DFT results

compound  symmetry  theory  remark  formation energy per atom [eV atom⁻¹]
Ga2AlPAs2  I-4m2  r2SCAN  -  -0.52
SrPbNb2O6  P4/mmm  PBE  -  -2.44
ZrTiSiGe  Pm  PBE  doubtful: it includes the strain energy of another functional's geometry  -0.50
CdSiTe2  P-6m2  MACE-MPA-0 (machine-learned potential)  doubtful: it includes the strain energy of another functional's geometry  0.10
Pb4TeSeS2  Fmm2  SevenNet-0 (machine-learned potential)  -  -0.38
Be3MgO4  I-42m  PBE  -  -2.61
Cd2ZnF6  P-3m1  LDA  -  -2.50
Ti2TaCo3  Cm  r2SCAN  -  -0.05
InAlAsSb  P3m1  PET-MAD-S 1.6 (machine-learned potential)  -  -0.29
Ga2AlBAs4  Cm  MACE-MPA-0 (machine-learned potential)  -  -0.16
PtFeNi2  Pmmm  MACE-MPA-0 (machine-learned potential)  not the ground state  -0.10
HgCdS2  P4/mmm  PBEsol  -  -0.29
Ge3S2Se  I4/mmm  PBE  -  -0.20
Zr3Co3Ge2Si  P-6  SevenNet-l3i5 (machine-learned potential)  -  -0.72
Li2PbIn  Fm-3m  PET-OMat-S (machine-learned potential)  -  -0.27
HfZrSi2O8  Cmm2  LDA  doubtful: it includes the strain energy of another functional's geometry  -3.34
AuGaBi2  P3m1  PET-OMat-S (machine-learned potential)  -  0.13
ζ′-Ag2Ga  -  PBE  doubtful: it includes the strain energy of another functional's geometry  -0.04
α-titanium aluminum carbide 312  -  PET-OMAD-S (machine-learned potential)  -  -0.84
Cd2Zn2S3Se  P3m1  LDA  doubtful: it includes the strain energy of another functional's geometry  -0.70
ZrTi2NiSi4  Pm  PET-OMat-S (machine-learned potential)  -  -0.58
AgBiO2  P4mm  r2SCAN  doubtful: it includes the strain energy of another functional's geometry  -0.67
CsHgSe  Cmcm  r2SCAN  -  -0.54
SnPbSeTe  Pm  PBEsol  -  -0.39